We ran r2SCAN+U on delafossite PdCrO2 and found that its ρλ figure of merit along the worst transport axis is 824 ×10⁻¹⁶ Ω m².

When CaMgIn2 [P4/mmm] is calculated with DFT (r2SCAN), the formation energy per atom is -0.4 eV/atom.

We ran DFT (r2SCAN) on orthorhombic LaAu2Al [Pnma, #62] and found that its ρλ figure of merit along the worst transport axis is 25.0 ×10⁻¹⁶ Ω m².

We ran DFT (r2SCAN) on tetragonal Hf2Ru5AlB2 [P4/mbm, #127] and found that its average Bader volume per Hf atom is 12.1 Å3, its average Bader volume per Ru atom is 17.3 Å3, its average Bader volume per Al atom is 6.0 Å3 and its average Bader volume per B atom is 7.6 Å3.

We ran DFT (r2SCAN) on monoclinic Sc2Ti2C3 [C2/m, #12] and found that its second-order elastic constant C11 is 312 GPa, its second-order elastic constant C12 is 77.9 GPa, its second-order elastic constant C13 is 71.8 GPa, its second-order elastic constant C22 is 316 GPa, its second-order elastic constant C23 is 61.1 GPa and its second-order elastic constant C33 is 311 GPa.

When cubic AgTi4S8 [F-43m, #216] is calculated with DFT (r2SCAN), the calculated E_gap is 0.0 eV.

We ran r2SCAN shifted to the HSE06 gap on tetragonal LiBaHf2F11 [I4/m, #87] and found that its direct absorption onset at α = 1 μm⁻¹ is 9.16 eV, its calculated excess of the optical onset over the energy gap is 0.11 eV, its direct absorption onset at α = 10 μm⁻¹ is 9.43 eV, its α at 589 nm (direct transitions only) is 0.00 per μm and its photovoltaic efficiency limit of a 0.5 μm film from direct optical transitions is 0.0 %.

When trigonal AgPtAuF6 [P-31c, #163] is calculated with DFT (r2SCAN), the effective mass of electrons in the (001) plane is 0.60 m_0 and the electron m* (∥ c) is 0.64 m_0.

When tetragonal Mg3Ag13 [P4mm, #99] is calculated with DFT (r2SCAN), the second-order elastic constant C11 is 114 GPa, the second-order elastic constant C12 is 78.6 GPa, the second-order elastic constant C13 is 81.8 GPa, the second-order elastic constant C33 is 117 GPa, the second-order elastic constant C44 is 51.1 GPa and the second-order elastic constant C66 is 46.7 GPa.

We ran DFT (r2SCAN) on tetragonal SrMgZn [P4/nmm, #129] and found that its spectral width of the hyperbolic regime is 0.00 eV and its ⟨ε2^inter⟩ (800–2500 nm) is 26.

We ran DFT (r2SCAN) on Sc3Cu2Al7 [R-3m] and found that its L* value is 81, its a* coordinate in CIELAB color space is 1, its yellowness (b*) is 0.00 and its C*ab is 1.

We ran DFT (r2SCAN) on orthorhombic MnCoSn [Pmmn, #59] and found that its PDOS(EF) of manganese 3d orbitals per eV per atom of Mn is 0.23, its PDOS(EF) of cobalt 3d orbitals per eV per atom of Co is 0.53, its PDOS(EF) of tin 5s orbitals per eV per atom of Sn is 0.044 and its PDOS(EF) of tin 5p orbitals per eV per atom of Sn is 0.20.

We ran DFT (r2SCAN) on orthorhombic SrMgGa2 [Pnma, #62] and found that its unscreened plasma energy of the conduction electrons is 3.07 eV, its minimum unscreened plasma energy over polarizations is 2.34 eV, its lowest-energy plasmon is 11.61 eV, its solar-weighted absorptance of an optically thick sample is 46 %, its T_vis of a 10 nm film is 27 % and its spectral width of the hyperbolic regime is 0.00 eV.

We ran DFT (r2SCAN) on orthorhombic Nb12Sn3As [Pmmm, #47] and found that its ρλ figure of merit along the worst transport axis is 16.0 ×10⁻¹⁶ Ω m².

When orthorhombic Ag2MgTeSe4 [Imma, #74] is calculated with DFT (r2SCAN), the incompressibility is 65 GPa.

We ran DFT (r2SCAN) on orthorhombic LaNi4Cu [Cmmm, #65] and found that its L* value is 82, its a* coordinate in CIELAB color space is -1, its yellowness (b*) is 4 and its C*ab is 4.

When hexagonal SmRh6Ge4 [P-6m2, #187] is calculated with DFT (r2SCAN), the L* value is 77, the a* coordinate in CIELAB color space is 2, the yellowness (b*) is 0.00 and the C*ab is 2.

We ran DFT (r2SCAN) on orthorhombic AgZn2Ga3 [Fddd, #70] and found that its formation energy per atom is 0.1 eV/atom.

We ran DFT (r2SCAN) on monoclinic Zr8CO3 [C2/m, #12] and found that its ε2 at 3 eV excluding the intraband (Drude) term is 12 and its ε2 at 5 eV excluding the intraband (Drude) term is 8.7.

We ran DFT (r2SCAN) on ScRuSn [I4/mmm] and found that its formation energy per atom is -0.7 eV/atom.

We ran DFT (r2SCAN) on cubic NbCd3 [Pm-3m, #221] and found that its PDOS(EF) of niobium 4d orbitals per eV per atom of Nb is 1.30 and its PDOS(EF) of cadmium 4d orbitals per eV per atom of Cd is 0.012.

We ran r2SCAN+rVV10 shifted to the HSE06 gap on orthorhombic C12H8Br2O [Ccc2, #37] and found that its direct absorption onset at α = 1 μm⁻¹ is 4.30 eV, its calculated excess of the optical onset over the energy gap is 0.11 eV, its direct absorption onset at α = 10 μm⁻¹ is 4.62 eV, its α at 589 nm (direct transitions only) is 0.00 per μm and its photovoltaic efficiency limit of a 0.5 μm film from direct optical transitions is 0.0 %.

We ran r2SCAN+U on rhombohedral Fe5Sn(PO4)6 [R3, #146] and found that its second-order elastic constant C11 is 244 GPa, its second-order elastic constant C12 is 130 GPa, its second-order elastic constant C13 is 97.7 GPa, its second-order elastic constant C33 is 202 GPa, its second-order elastic constant C44 is 33.7 GPa and its second-order elastic constant C14 is 1.0 GPa.

We ran DFT (r2SCAN) on cubic Ba4NpZr3O12 [Im-3m, #229] and found that its nearest-neighbour bond length d(Zr–O) is 2.07 Å, its nearest-neighbour bond length d(Np–O) is 2.20 Å and its nearest-neighbour bond length d(Ba–O) is 3.01 Å.

We ran DFT (r2SCAN) on orthorhombic Ba2PdAuAl4 [Amm2, #38] and found that its ε2 at 0.5 eV excluding the intraband (Drude) term is 46, its ε2 at 0.75 eV excluding the intraband (Drude) term is 48, its ε2 at 1 eV excluding the intraband (Drude) term is 25, its ε2 at 1.25 eV excluding the intraband (Drude) term is 19, its ε2 at 1.5 eV excluding the intraband (Drude) term is 13 and its ε2 at 2 eV excluding the intraband (Drude) term is 11.

We ran DFT (r2SCAN) on tetragonal Sc5Ir4Ga [P4/mmm, #123] and found that its ε2 at 0.5 eV excluding the intraband (Drude) term is 61, its ε2 at 0.75 eV excluding the intraband (Drude) term is 56, its ε2 at 1 eV excluding the intraband (Drude) term is 58, its ε2 at 1.25 eV excluding the intraband (Drude) term is 42, its ε2 at 1.5 eV excluding the intraband (Drude) term is 29 and its ε2 at 2 eV excluding the intraband (Drude) term is 15.

When monoclinic Ca3Pd3Al8 [C2/m, #12] is calculated with DFT (r2SCAN), the spectral width of the hyperbolic regime is 0.00 eV and the ⟨ε2^inter⟩ (800–2500 nm) is 41.

We ran r2SCAN+rVV10 shifted to the HSE06 gap on monoclinic NbTeSeI2 [C2/m, #12] and found that its calculated excess of the optical onset over the energy gap is 0.37 eV, its direct absorption onset at α = 10 μm⁻¹ is 2.58 eV, its α at 589 nm (direct transitions only) is 5.7 per μm and its photovoltaic efficiency limit of a 0.5 μm film from direct optical transitions is 21.0 %.

When monoclinic Cs3La2NpS6 [C2/m, #12] is calculated with r2SCAN+rVV10, the me* along b is 0.52 m_0, the effective electron mass at 5° to the a direction is 0.54 m_0 and the me* (5° from c*) is 0.63 m_0.

When tetragonal MnCo4 [I4/m, #87] is calculated with DFT (r2SCAN), the d ln M/d ln V is 0.48 and the K is 174 GPa.

When PKU-5 (Al4B6O15) is calculated with DFT (r2SCAN), the average Bader volume per Al atom is 3.1 Å3, the average Bader volume per B atom is 1.5 Å3 and the average Bader volume per O atom is 14.5 Å3.

When Ir-193 Mossbauer data on orthorhombic Sr2Rh2Ir [Immm, #71] is calculated with DFT (r2SCAN), the Ir isomer shift δ (vs. Ir metal) is 1.51 mm/s.